{"formula": "Sc₂NbN₃(110)", "sg": "I4/mmm", "xc": "r2SCAN meta-GGA", "remark": "on (110), with the saddle 0.12 eV below the gas", "Ea(NH₃(g) dissociative adsorption, r2SCAN) [eV]": 0.00}